Computed values

When SiGe<sub>2</sub>C in P-6m2, No. 187 is calculated with PBE (remark: doubtful: differences from other cells or methods may come from unequal k-meshes, smearings or other settings), the frequency of the lowest Γ-point optical mode (negative values denote imaginary frequencies) is -33.25 cm^-1. We ran EAM (force field) on NiFe<sub>4</sub> in R-3m, No. 166 and found that its frequency of the lowest Γ-point optical mode (negative values denote imaginary frequencies) is 192.9 cm^-1. When Cu<sub>2</sub>NiRu in Pmm2, No. 25 is calculated with MACE-MPA-0 (machine-learned potential), the frequency of the lowest Γ-point optical mode (negative values denote imaginary frequencies) is 101.9 cm^-1. When Sc2InGaO6 in R3 (-1.5% uniaxial strain along [1-100]) is calculated with r²SCAN, the frequency of the lowest Γ-point optical mode (negative values denote imaginary frequencies) is 154.5 cm^-1, the ⟨ε<sub>∞</sub>⟩ is 4.311 and the mean long-wavelength refractive index is 2.076. When yttrium oxytelluride in I4/mmm, No. 139 is calculated with PBE, the frequency of the lowest Γ-point optical mode (negative values denote imaginary frequencies) is 61.90 cm^-1, the ⟨ε<sub>∞</sub>⟩ is 7.417, the mean long-wavelength refractive index is 2.723 and the birefringence (n<sub>e</sub> − n<sub>o</sub>) is -0.457. When HgPbSe2 in P4/mmm (on the lattice of HgPbS2) is calculated with PBEsol, the frequency of the lowest Γ-point optical mode (negative values denote imaginary frequencies) is 21.87 cm^-1. We ran PBE+D3(BJ) on TaSSe in P-6m2, No. 187 and found that its frequency of the lowest Γ-point optical mode (negative values denote imaginary frequencies) is 19.72 cm^-1. We ran r²SCAN on AlCuSSe in R3m, No. 160 (biaxial ε<sub>∥</sub> = -2.25%, (11-20) plane) and found that its frequency of the lowest Γ-point optical mode (negative values denote imaginary frequencies) is 56.34 cm^-1. We ran SevenNet-l3i5 (machine-learned potential) on SrAl2ZrO6 in I-42m and found that its frequency of the lowest Γ-point optical mode (negative values denote imaginary frequencies) is -198.8 cm^-1. When a sheet of SrBrI is calculated with PBEsol, the frequency of the lowest Γ-point optical mode (negative values denote imaginary frequencies) is 78.58 cm^-1. We ran r²SCAN+D3(BJ)-ATM on a 2D form of TiZrTe<sub>4</sub> (remark: doubtful) and found that its frequency of the lowest Γ-point optical mode (negative values denote imaginary frequencies) is 70.07 cm^-1. We ran SevenNet-l3i5 (machine-learned potential) on CuScOTe in Pmm2, No. 25 (under biaxial strain of +3% in the (001) plane, other dimensions fixed) and found that its frequency of the lowest Γ-point optical mode (negative values denote imaginary frequencies) is 52.60 cm^-1. We ran PBE on indium phosphide (biaxial ε<sub>∥</sub> = -1.5%, (001) plane) and found that its frequency of the lowest Γ-point optical mode (negative values denote imaginary frequencies) is 288.1 cm^-1. We ran PET-OMat-S (machine-learned potential) on Al<sub>3</sub>NiCoAg in P3m1, No. 156 and found that its frequency of the lowest Γ-point optical mode (negative values denote imaginary frequencies) is 107.8 cm^-1. When HgMgSe<sub>2</sub> in R3m, No. 160 is calculated with PET-MAD-S 1.6 (machine-learned potential), the frequency of the lowest Γ-point optical mode (negative values denote imaginary frequencies) is 36.90 cm^-1. When antifluorite potassium oxide (-0.8% strain applied along the [111] axis) is calculated with LDA, the frequency of the lowest Γ-point optical mode (negative values denote imaginary frequencies) is 164.2 cm^-1. When tr3-calcium disilicide (under biaxial strain of +2.4% in the (0001) plane, other dimensions fixed) is calculated with PBEsol, the frequency of the lowest Γ-point optical mode (negative values denote imaginary frequencies) is 160.1 cm^-1. When CdI2-type tin diselenide (+3% strain applied along the [1-100] axis) is calculated with PBE+D3(BJ), the frequency of the lowest Γ-point optical mode (negative values denote imaginary frequencies) is 124.3 cm^-1. When anti-La2O3-type Mg<sub>3</sub>Sb<sub>2</sub> (biaxial ε<sub>∥</sub> = -3%, (10-10) plane) is calculated with PBEsol, the frequency of the lowest Γ-point optical mode (negative values denote imaginary frequencies) is 76.53 cm^-1. When orthorhombic dicalcium silicide in Pnma, No. 62 (+3.6% shear deformation between [100] and [010]) is calculated with r²SCAN, the frequency of the lowest Γ-point optical mode (negative values denote imaginary frequencies) is 92.45 cm^-1. We ran SevenNet-l3i5 (machine-learned potential) on Zr<sub>2</sub>CO in R-3m, No. 166 and found that its frequency of the lowest Γ-point optical mode (negative values denote imaginary frequencies) is 146.0 cm^-1. We ran PET-OMAD-S+D3(BJ) (machine-learned potential) on AgAlSSe in R3m (+3% biaxial strain in the (0001) plane, other dimensions held) and found that its frequency of the lowest Γ-point optical mode (negative values denote imaginary frequencies) is 52.08 cm^-1. When SnSiGe2 in P3m1 (+2.4% uniaxial strain along [11-20], other dimensions held) is calculated with PET-MAD-S 1.6+D3(BJ) (machine-learned potential), the frequency of the lowest Γ-point optical mode (negative values denote imaginary frequencies) is 42.40 cm^-1. We ran PET-OMAD-S (machine-learned potential) on PdTiGe in P4/nmm, No. 129 and found that its frequency of the lowest Γ-point optical mode (negative values denote imaginary frequencies) is 74.51 cm^-1. When In<sub>2</sub>PAs in P-4m2, No. 115 (under biaxial strain of +3% in the (001) plane, other dimensions fixed) is calculated with GFN1-xTB (tight binding), the frequency of the lowest Γ-point optical mode (negative values denote imaginary frequencies) is 50.03 cm^-1. We ran GFN1-xTB (tight binding) on Al<sub>2</sub>AsP in P3m1, No. 156 and found that its frequency of the lowest Γ-point optical mode (negative values denote imaginary frequencies) is 67.16 cm^-1. When Na<sub>6</sub>SbBi in P-6m2, No. 187 (+1% [1-100] uniaxial strain, lateral dimensions fixed) is calculated with PET-MAD-S 1.6 (machine-learned potential), the frequency of the lowest Γ-point optical mode (negative values denote imaginary frequencies) is 35.36 cm^-1. We ran PBE+D3(BJ) on aluminum thiophosphate in P-42c, No. 112 (biaxial ε<sub>∥</sub> = +1.6%, (001) plane) and found that its frequency of the lowest Γ-point optical mode (negative values denote imaginary frequencies) is 71.32 cm^-1, its ⟨ε<sub>∞</sub>⟩ is 4.690, its mean long-wavelength refractive index is 2.166 and its birefringence (n<sub>e</sub> − n<sub>o</sub>) is -0.028. When Al<sub>5</sub>Cu in P-3m1, No. 164 (-3% strain applied along the [0001] axis) is calculated with r²SCAN, the frequency of the lowest Γ-point optical mode (negative values denote imaginary frequencies) is 32.60 cm^-1. When SnRuSr<sub>2</sub>O<sub>6</sub> in I4/m, No. 87 is calculated with SevenNet-0 (machine-learned potential), the frequency of the lowest Γ-point optical mode (negative values denote imaginary frequencies) is -81.15 cm^-1. We ran SevenNet-0 (machine-learned potential) on In2FeAlO6 in C2/m and found that its frequency of the lowest Γ-point optical mode (negative values denote imaginary frequencies) is -198.4 cm^-1. When wurtzite-derived zinc silicon nitride (biaxial ε<sub>∥</sub> = +1%, (010) plane) is calculated with PBE, the frequency of the lowest Γ-point optical mode (negative values denote imaginary frequencies) is 137.3 cm^-1, the ⟨ε<sub>∞</sub>⟩ is 5.182 and the mean long-wavelength refractive index is 2.276. Experimentally, ZnSiN2 (Pna21) has a refractive index of 2.179 (film, at 676.4 nm, in the basal plane, TE min guided mode, assumed to be n_x).